DFT results

Crystal, Symmetry, System, Functional, V/N [Å^3/atom]
Li5PS, "P4/mmm, tetragonal", +1.6% strain applied along the [001] axis, rev-vdW-DF2, 14.2
Ga5AlP6, P3m1, -, DFT-r2SCAN, 20.3